With DFT (r2SCAN), we obtain for YCo2Ga3 (space group Cmcm, no. 63) a root-mean-square Fermi velocity of 2.94 10⁵ m/s, a plasma frequency along a of 2.63 eV, a plasma frequency along b of 2.83 eV and a plasma frequency along c of 2.74 eV. With DFT (r2SCAN), we obtain for NbMo6 (space group R-3m, no. 166) a root-mean-square Fermi velocity of 8.08 10⁵ m/s, a plasma frequency along a of 7.15 eV, a plasma frequency along b of 7.15 eV and a plasma frequency along c of 7.63 eV. With DFT (r2SCAN), we obtain for B20 PdAl a root-mean-square Fermi velocity of 6.19 10⁵ m/s, a plasma frequency along a of 4.18 eV, a plasma frequency along b of 4.18 eV and a plasma frequency along c of 4.18 eV. Calculations on Y3As2Te (space group P-3m1, no. 164) with DFT (r2SCAN) yield a root-mean-square Fermi velocity of 7.05 10⁵ m/s, a plasma frequency along a of 3.90 eV, a plasma frequency along b of 3.90 eV and a plasma frequency along c of 2.07 eV. With DFT (r2SCAN), we obtain for NaTi2O4 (space group Pnma, no. 62) a root-mean-square Fermi velocity of 1.90 10⁵ m/s, a plasma frequency along a of 0.64 eV, a plasma frequency along b of 2.62 eV and a plasma frequency along c of 0.72 eV. With DFT (r2SCAN), we obtain for Co7Al3 (space group P4/mmm, no. 123) a root-mean-square Fermi velocity of 3.28 10⁵ m/s, a plasma frequency along a of 4.51 eV, a plasma frequency along b of 4.51 eV and a plasma frequency along c of 3.36 eV. Calculations on Hf4BN3 (space group Pm-3m, no. 221) with DFT (r2SCAN) yield a root-mean-square Fermi velocity of 7.66 10⁵ m/s, a plasma frequency along a of 5.72 eV, a plasma frequency along b of 5.72 eV and a plasma frequency along c of 5.72 eV. Calculations on SbTe5 (space group P2/m, no. 10) with DFT (r2SCAN) yield a root-mean-square Fermi velocity of 11.15 10⁵ m/s, a plasma frequency along a of 6.95 eV, a plasma frequency along b of 7.46 eV, a plasma frequency along c of 4.38 eV and a mean plasma frequency within the layers in r2SCAN of 6.12 eV. With DFT (r2SCAN), we obtain for Rh2InTe (space group P2_1/c, no. 14) a root-mean-square Fermi velocity of 4.09 10⁵ m/s, a plasma frequency along a of 3.26 eV, a plasma frequency along b of 2.18 eV and a plasma frequency along c of 1.97 eV. Calculations on Sr2Au3Sb (space group Imm2, no. 44) with DFT (r2SCAN) yield a root-mean-square Fermi velocity of 8.14 10⁵ m/s, a plasma frequency along a of 4.06 eV, a plasma frequency along b of 0.86 eV and a plasma frequency along c of 4.80 eV. With DFT (r2SCAN), we obtain for W5Ge3 (space group I4/mcm, no. 140) a root-mean-square Fermi velocity of 3.12 10⁵ m/s, a plasma frequency along a of 3.57 eV, a plasma frequency along b of 3.57 eV and a plasma frequency along c of 3.45 eV. Calculations on PtTe2 (space group P-3m1) with DFT (r2SCAN) yield a root-mean-square Fermi velocity of 6.59 10⁵ m/s, a plasma frequency along a of 4.44 eV, a plasma frequency along b of 4.44 eV and a plasma frequency along c of 4.13 eV. Calculations on Ti4C3 (space group C2/m, no. 12) with DFT (r2SCAN) yield a root-mean-square Fermi velocity of 3.48 10⁵ m/s. Calculations on V2MoRu (space group Fm-3m, no. 225) with DFT (r2SCAN) yield a root-mean-square Fermi velocity of 4.64 10⁵ m/s, a plasma frequency along a of 3.91 eV, a plasma frequency along b of 3.91 eV and a plasma frequency along c of 3.91 eV. With DFT (r2SCAN), we obtain for Ba4AlSi3 (space group Amm2) a root-mean-square Fermi velocity of 2.72 10⁵ m/s, a plasma frequency along a of 2.11 eV, a plasma frequency along b of 1.66 eV and a plasma frequency along c of 0.69 eV. Calculations on Sr2Ga3Al (space group P-6m2, no. 187) with DFT (r2SCAN) yield a root-mean-square Fermi velocity of 5.63 10⁵ m/s.